compound  method  remark  result
V2GaC(0001)/SiC(110) [F-43m] junction  r2SCAN+rVV10  this method failed a lab check: work of separation  work of separation 4.67 J/m²
ZrN(100)/Ta3AlC2(0001) junction  r2SCAN+rVV10  -  work of separation 2.88 J/m²; shortest distance across 2.76 Å; contact potential -2.95 eV
Nb(110) deposited on NiSi2(110)  r2SCAN+rVV10  this method failed its lab check  work of separation 4.07 J/m²; work of adhesion (at most twice the metal's surface energy) 4.07 J/m²; contact angle 50 degrees
MoSe2(0001)/LaRhO3(110) junction  r2SCAN+rVV10  -  work of separation 0.76 J/m²; shortest distance across 2.50 Å; interface dipole 0.51 eV
TiW(110) [bcc (110)]/La2O2Te(103) junction  r2SCAN+rVV10  this method failed a lab check: work of separation  work of separation 1.74 J/m²
Pm-3m LaZn(100) on P4/nmm NdSF(001)  r2SCAN+rVV10  this method failed a lab check: work of separation  work of separation 1.36 J/m²
Ag(001) on Mo2C(110) (ζ-Fe2N structure)  r2SCAN+rVV10  -  work of separation 2.48 J/m²; work of adhesion (at most twice the metal's surface energy) 2.48 J/m²; contact angle 23 degrees; spacing 1.85 Å
cubic HfO2(110)/La2SiO5(100) junction  r2SCAN+rVV10  -  work of separation 1.39 J/m²; shortest distance across 2.10 Å; interface dipole 0.78 eV
V6Si5(110)/TiIr3(110) junction  r2SCAN+rVV10  -  work of separation 5.36 J/m²; shortest distance across 2.34 Å; contact potential 0.13 eV
ScAl3(110)/ZnSiAs2(101) junction  r2SCAN+rVV10  this method failed a lab check: work of separation  work of separation 1.54 J/m²
Au(001) on YF3(001) (β-YF3 structure)  r2SCAN+rVV10  this method failed a lab check: a work of adhesion's change between two substrates  work of separation 0.57 J/m²; work of adhesion (at most twice the metal's surface energy) 0.57 J/m²; contact angle 126 degrees
Cs2O(10-14)/RuP2(101) junction  r2SCAN+rVV10  -  work of separation 1.66 J/m²; shortest distance across 1.64 Å; interface dipole -4.74 eV